First-principles data

1. amorphous InGaZnO4 of low density (5.53 g/cm³), O atom (of a hydroxyl; neighbours Zn at 1.96 Å (which has 4 O), Zn at 2.10 Å (4 O), Zn at 2.20 Å (5 O); H at 0.966 Å; 0.97 Å from the defect) at interstitial H (charge -1; as a hydroxyl; nearest metals Zn at 2.5 Å, Zn at 2.5 Å, Zn at 2.7 Å, Zn at 3.2 Å and Zn at 3.6 Å): HSE06 ΔSCF on r²SCAN geometries (remark: a learned potential made the glass; it may ionize in a larger cell; metals trap two of the electrons, and in HSE06 such forms are almost never as stable as charge +1; includes a lasting rearrangement of the glass; without the cell's charged background, about 0.2 eV higher per unit of positive charge) O 1s core-level binding energy shift relative to the O average in the defect-free film 0.78 eV